Calculated properties

According to HSE06 (partly with r²SCAN force constants) + T-matrix and Boltzmann transport, Zn_Cd in sphalerite-type cadmium(II) telluride (charge state q = 0) (remark: the same calculation in r2SCAN missed its lab check; a lower structure may have been missed; this charge state may not be the stable one) has a defect density threshold for 10% suppression of κph at T = 300 K of 1.4e+20 per cm³.
According to HSE06 (partly with r²SCAN force constants) + T-matrix and Boltzmann transport, Se_O in α-aluminium oxide in #167 (neutral defect, directionally averaged) (remark: the same calculation in r2SCAN missed its lab check) has a defect density threshold for 10% suppression of κph at T = 300 K of 2.2e+19 per cm³ and a defect density threshold for 50% suppression of κph at T = 300 K of 3.6e+20 per cm³.
At the HSE06 (partly with r²SCAN force constants) + T-matrix and Boltzmann transport level, Mg on Ge's site in diamond-cubic Ge in Fd-3m (charge -2, no free-carrier scattering) (remark: the same calculation in r2SCAN missed its lab check on dopants that give free carriers) shows a defect density threshold for 10% suppression of κph at T = 300 K of 7.9e+18 per cm³ and a defect density threshold for 50% suppression of κph at T = 300 K of 1.6e+20 per cm³.
At the r²SCAN + T-matrix and Boltzmann transport level, Co_B in zinc-blende boron monophosphide in #216 (q = +1, 1 unpaired spin, without phonon-carrier scattering) (remark: this method missed its lab check on dopants that give free carriers; leaves out scattering by the defect's spin or reorientation; rough, as its spin state depends on the k-points) shows a defect density threshold for 10% suppression of κph at T = 300 K of 6.2e+17 per cm³ and a defect density threshold for 50% suppression of κph at T = 300 K of 1.3e+19 per cm³.
According to PBEsol (partly with r²SCAN force constants) + T-matrix and Boltzmann transport, Ge_C in 4H-carborundum in #186 (4H structure, defect on C_h with net charge +2 and 2 unpaired electrons, carrier scattering not included, mean over crystal directions) (remark: the same calculation in r2SCAN missed its lab check on dopants that give free carriers; the defect's scattering is probably a little low; leaves out scattering by the defect's spin or reorientation; rough, as its electronic state depends on the k-points; the force constants are rough; sensitive to a small gap between the defect's levels) has a defect density threshold for 10% suppression of κph at T = 300 K of 6.1e+17 per cm³ and a defect density threshold for 50% suppression of κph at T = 300 K of 1.3e+19 per cm³.
At the PBEsol (partly with r²SCAN force constants) + T-matrix and Boltzmann transport level, interstitial O in wurtzite GaN in P63mc (neutral, averaged over directions) (remark: the same calculation in r2SCAN missed its lab check; rough, as an atom is too loosely held to be harmonic) shows a defect density threshold for 10% suppression of κph at T = 300 K of 3.9e+18 per cm³ and a defect density threshold for 50% suppression of κph at T = 300 K of 6.4e+19 per cm³.
At the r²SCAN + T-matrix and Boltzmann transport level, Ti_B in cubic boron monoarsenide (q = 0, S = 1/2, Ti displaced from the lattice site, akin to an interstitial–vacancy complex) (remark: this method missed its lab check; leaves out scattering by the defect's spin or reorientation; rough, as its electronic state depends on the k-points) shows a defect density threshold for 10% suppression of κph at T = 300 K of 2e+17 per cm³ and a defect density threshold for 50% suppression of κph at T = 300 K of 2e+18 per cm³.
At the HSE06 (partly with r²SCAN force constants) + T-matrix and Boltzmann transport level, Ti_Ga in corundum-type gallia (charge state +1, free-carrier scattering neglected, directionally averaged) (remark: the same calculation in r2SCAN missed its lab check on dopants that give free carriers; the defect's scattering is probably a little low) shows a defect density threshold for 10% suppression of κph at T = 300 K of 3.8e+20 per cm³.
At the PBEsol (partly with r²SCAN force constants) + T-matrix and Boltzmann transport level, Mg_i in zinc-blende gallium(III) arsenide in #216 (charge state +2, free-carrier scattering neglected) (remark: the same calculation in r2SCAN missed its lab check on dopants that give free carriers; the defect's scattering is probably a little low) shows a defect density threshold for 10% suppression of κph at T = 300 K of 2.4e+19 per cm³ and a defect density threshold for 50% suppression of κph at T = 300 K of 4.4e+20 per cm³.
According to r²SCAN + T-matrix and Boltzmann transport, Si_i in c-boron nitride (charge state q = 0) (remark: this method missed its lab check) has a defect density threshold for 10% suppression of κph at T = 300 K of 2.3e+18 per cm³ and a defect density threshold for 50% suppression of κph at T = 300 K of 3e+19 per cm³.
According to PBEsol (partly with r²SCAN force constants) + T-matrix and Boltzmann transport, Sb_Zn in B4 zinc(II) oxide (charge state +3, free-carrier scattering neglected, directionally averaged) (remark: the same calculation in r2SCAN missed its lab check on dopants that give free carriers; the defect's scattering is probably a little low; the change in the bonds probably reaches beyond the atoms calculated) has a defect density threshold for 10% suppression of κph at T = 300 K of 5.8e+18 per cm³ and a defect density threshold for 50% suppression of κph at T = 300 K of 9.4e+19 per cm³.
At the r²SCAN + T-matrix and Boltzmann transport level, Li_Hf in monoclinic hafnium dioxide (charge state -3, free-carrier scattering neglected, directionally averaged) (remark: this method missed its lab check on dopants that give free carriers; the defect's scattering is probably a little low; the host's anharmonic force constants fit less well than usual; rough, as an atom is too loosely held to be harmonic) shows a defect density threshold for 10% suppression of κph at T = 300 K of 2.4e+19 per cm³ and a defect density threshold for 50% suppression of κph at T = 300 K of 3.3e+20 per cm³.
According to r²SCAN + T-matrix and Boltzmann transport, Pd on In's site in bixbyite In2O3 in Ia-3 (S6-symmetric In site, charge +1, no free-carrier scattering) (remark: this method missed its lab check on dopants that give free carriers; the defect's scattering is probably a little low) has a defect density threshold for 10% suppression of κph at T = 300 K of 2.2e+20 per cm³.
According to PBEsol (partly with r²SCAN force constants) + T-matrix and Boltzmann transport, Sb on Al's site in zinc-blende AlAs in F-43m (neutral) (remark: the same calculation in r2SCAN missed its lab check; from a small supercell, whose images affect the defect strongly) has a defect density threshold for 10% suppression of κph at T = 300 K of 1.2e+18 per cm³ and a defect density threshold for 50% suppression of κph at T = 300 K of 2.7e+19 per cm³.
According to PBEsol (partly with r²SCAN force constants) + T-matrix and Boltzmann transport, Si_Ge in tetragonal germanium oxide (neutral defect, directionally averaged) (remark: the same calculation in r2SCAN missed its lab check) has a defect density threshold for 10% suppression of κph at T = 300 K of 1.4e+20 per cm³.
At the HSE06 (partly with r²SCAN force constants) + T-matrix and Boltzmann transport level, Ga_Si in diamond cubic elemental silicon (charge state -1, free-carrier scattering neglected) (remark: the same calculation in r2SCAN missed its lab check on dopants that give free carriers) shows a defect density threshold for 10% suppression of κph at T = 300 K of 7.3e+18 per cm³ and a defect density threshold for 50% suppression of κph at T = 300 K of 1.7e+20 per cm³.
According to HSE06 (partly with r²SCAN force constants) + T-matrix and Boltzmann transport, a vacant O lattice site in cassiterite (stannic oxide) (neutral defect, directionally averaged) (remark: the same calculation in r2SCAN missed its lab check; a lower structure may have been missed; this charge state may not be the stable one) has a defect density threshold for 10% suppression of κph at T = 300 K of 1e+19 per cm³ and a defect density threshold for 50% suppression of κph at T = 300 K of 1.8e+20 per cm³.
At the r²SCAN + T-matrix and Boltzmann transport level, F_O in wurtzite beryllia (charge state +1, free-carrier scattering neglected, directionally averaged) (remark: this method missed its lab check on dopants that give free carriers; the defect's scattering is probably a little low) shows a defect density threshold for 10% suppression of κph at T = 300 K of 1.9e+19 per cm³ and a defect density threshold for 50% suppression of κph at T = 300 K of 2.5e+20 per cm³.
According to PBEsol (partly with r²SCAN force constants) + T-matrix and Boltzmann transport, B_Mg in B1 magnesia (q = 0, 1 unpaired e⁻, off-site B) (remark: the same calculation in r2SCAN missed its lab check; leaves out scattering by the defect's spin or reorientation) has a defect density threshold for 10% suppression of κph at T = 300 K of 2.5e+19 per cm³ and a defect density threshold for 50% suppression of κph at T = 300 K of 4.1e+20 per cm³.
According to r²SCAN + T-matrix and Boltzmann transport, Ge_In in ZnInGaO4 (IGZO) in #160 (ordered cell, q = +1, no phonon-electron scattering, isotropic average) (remark: this method missed its lab check on dopants that give free carriers; the defect's scattering is probably a little low; the real, disordered material conducts heat much less well) has a defect density threshold for 10% suppression of κph at T = 300 K of 1.4e+20 per cm³.
At the HSE06 (partly with r²SCAN force constants) + T-matrix and Boltzmann transport level, B_Si in zinc-blende GeSi (ordered host, defect in charge state -1, excluding free-carrier scattering) (remark: the same calculation in r2SCAN missed its lab check on dopants that give free carriers; the real, disordered material conducts heat much less well) shows a defect density threshold for 10% suppression of κph at T = 300 K of 3.4e+19 per cm³ and a defect density threshold for 50% suppression of κph at T = 300 K of 6.9e+20 per cm³.
According to HSE06 (partly with r²SCAN force constants) + T-matrix and Boltzmann transport, Sb_Al in wurtzite aluminium nitride in #186 (charge state -2, free-carrier scattering neglected, directionally averaged) (remark: the same calculation in r2SCAN missed its lab check on dopants that give free carriers; the defect's scattering is probably a little low; from a small supercell, whose images affect the defect strongly) has a defect density threshold for 10% suppression of κph at T = 300 K of 1.3e+18 per cm³ and a defect density threshold for 50% suppression of κph at T = 300 K of 2e+19 per cm³.
At the PBEsol (partly with r²SCAN force constants) + T-matrix and Boltzmann transport level, Cd on In's site in zinc-blende InP in F-43m (charge -1, no free-carrier scattering) (remark: the same calculation in r2SCAN missed its lab check on dopants that give free carriers; the defect's scattering is probably a little low) shows a defect density threshold for 10% suppression of κph at T = 300 K of 2.6e+19 per cm³ and a defect density threshold for 50% suppression of κph at T = 300 K of 4.9e+20 per cm³.
According to r²SCAN + T-matrix and Boltzmann transport, P_N in beta-trisilicon tetranitride (uncharged P substituting for 6h N, relaxed off-site, avg. over all directions) (remark: this method missed its lab check; may not be converged in the phonon mesh; this method makes the pure crystal's conductivity far too high; a defect's relative effect may be much too large) has a defect density threshold for 10% suppression of κph at T = 300 K of 6.9e+18 per cm³ and a defect density threshold for 50% suppression of κph at T = 300 K of 1.1e+20 per cm³.